Rh4Zn3Si [R-3m] was studied in r2SCAN, where its enthalpy of formation equals -0.7 eV/atom.
NiHf2Te2 [P-3m1] was studied in r2SCAN+rVV10, where its enthalpy of formation equals -0.5 eV/atom.
Within r2SCAN, Co2In2Si3 [R-3m] is found to have an enthalpy of formation of -0.1 eV/atom.
Ta3Fe6GaSn2 [Immm] was studied in r2SCAN, where its enthalpy of formation equals -0.1 eV/atom.
Mg4BeSi5F30 [R-3] was studied in r2SCAN, where its enthalpy of formation equals -3.5 eV/atom.
AcNbO4 [P2/c] was studied in r2SCAN, where its enthalpy of formation equals -3.4 eV/atom.
MoFe3Au3ZnSn [P4mm] was studied in r2SCAN, where its enthalpy of formation equals 0.0 eV/atom.
Within r2SCAN+U, AcCoO3 [Ibam] is found to have an enthalpy of formation of -2.5 eV/atom.
Zn2V2O7 (zinc pyrovanadate) [P-1] was studied in r2SCAN, where its enthalpy of formation equals -2.2 eV/atom.
Sr4CuO5 [Pmmn] was studied in r2SCAN, where its enthalpy of formation equals -2.6 eV/atom.
Within BEEF-vdW, Mn4PdPt3 [I4/mmm] is found to have an enthalpy of formation of -0.5 eV/atom.
Within r2SCAN+U, NiIn2GeO6 [Pna21] is found to have an enthalpy of formation of -1.7 eV/atom.
Within r2SCAN+rVV10, ZnBeSe2 [P-4m2] is found to have an enthalpy of formation of -0.9 eV/atom.
In2SnO5 [P6_3/mmc] was studied in r2SCAN+rVV10, where its enthalpy of formation equals -1.7 eV/atom.
Within r2SCAN, Y3SiH4 [P4/mmm] is found to have an enthalpy of formation of -0.8 eV/atom.
Co3Sn2 [Pnma] was studied in r2SCAN, where its enthalpy of formation equals 0.1 eV/atom. Measurements on Co3Sn2 (NiAs type, P63/mmc) find a formation enthalpy of -56.4 kJ/mol, or -0.117 eV/atom (298 K).